First-principles data

We ran HSE06 on TiMo2Si2C5 (space group P3m1) and found that its lowest optical-branch frequency at the BZ center (negative for an imaginary mode) is 40.45 cm-1.
When TiIrCuAl6 (space group P4mm) is calculated with LDA (remark: doubtful: it includes the strain energy of another functional's geometry), the formation energy is -0.23 eV atom⁻¹.
We ran HSE06 on rhombohedral CoNiO2 (space group R-3m) and found that its theoretical Eg is 0.00 eV.
When tetragonal AgLaO (space group P4/nmm) is calculated with HISS, the volume is 21.8 Å³ per atom.
When hexagonal BeSeTe2Zn2 (space group P63mc) is calculated with r2SCAN+D3(BJ)-ATM (remark: without LO-TO splitting), the highest-frequency Γ mode without LO–TO splitting is 522 cm-1.
We ran PBEsol on orthorhombic GeNbTa (space group Fmmm) (with the lattice vectors of TaNbSi) and found that its lowest optical-branch frequency at the BZ center (negative for an imaginary mode) is 95.16 cm-1.
We ran rigid-ion Morse (force field) on orthorhombic CaO2Zn (space group Cmcm) and found that its lowest optical-branch frequency at the BZ center (negative for an imaginary mode) is -73.02 cm-1.
We ran PBEsol on rhombohedral AsIn6NP4 (space group R3) (-1% isotropic strain within the (0001) plane) and found that its volume is 23.4 Å³ per atom.
We ran r2SCAN+D3(BJ) on monoclinic ordered Sb2Te0.5Se2.5 (space group Cm) and found that its volume is 28.1 Å³ per atom.
We ran PET-OMat-S (machine-learned potential) on tetragonal GeYZr (space group P4/nmm) and found that its lowest optical-branch frequency at the BZ center (negative for an imaginary mode) is 98.28 cm-1.
We ran PBEsol on monoclinic AgBaBr2I (space group C2/m) and found that its static dielectric constant is 8.2.
We ran PBEsol on double perovskite barium indium tantalate and found that its theoretical Eg is 4.27 eV.
When BaIn2Ga2 (space group I4/mmm) is calculated with PBEsol+SOC, the near-Fermi-level density of states (DOS, window half-width ≈ 0.2 eV) is 0.259 states/eV per atom.
We ran PET-OMAD-S (machine-learned potential) on orthorhombic NbRu2Ta2W (space group Cmmm) (ε_[001] = -1.5%, uniaxial) and found that its energy relative to the unstrained structure is 2.605 meV per atom and its uniaxial stress (+ tensile, − compressive) is -3.494 GPa.
When monoclinic ordered Sc0.5Ga0.25Al0.25N (space group P2/m) is calculated with TM (remark: doubtful), the electron band mass is 0.42 m_e.
We ran MS-PBEl on ZnPb3O4 (space group Pmm2) (on the lattice of ZnSn3O4) and found that its theoretical lowest direct bandgap is 1.429 eV.
When monoclinic ordered Cs0.5Rb0.5KAuSb (space group Pm) is calculated with r²SCAN, the static dielectric constant is 12.0.
We ran PET-OMAD-S (machine-learned potential) on hexagonal ruthenium monoboride (space group P-6m2) (+1.2% isotropic strain within the (11-20) plane) and found that its volume is 10.1 Å³ per atom.
We ran HSE06 on rhombohedral O8Sr3TaV (space group R3m) and found that its formation energy is -2.98 eV atom⁻¹.
We ran PBEsol on A15 trichromium silicide (-1% isotropic strain within the (111) plane) and found that its near-Fermi-level density of states (DOS, window half-width ≈ 0.2 eV) is 0.654 states/eV per atom, its energy relative to the unstrained structure is 3.664 meV per atom and its mean in-plane stress σ∥ (positive = tensile) is -5.425 GPa.
When MnCo (space group Pmma) is calculated with HSE06, the volume is 9.8 Å³ per atom.
When cubic InPd (space group P213) is calculated with HSE06, the volume is 17.9 Å³ per atom.
When trigonal CdCrF6In (space group P312) is calculated with r²SCAN, the volume is 17.1 Å³ per atom.
When MgCdZn2Te4 (space group P3m1) is calculated with WC (remark: doubtful: it includes the strain energy of another functional's geometry), the formation energy is -0.48 eV atom⁻¹.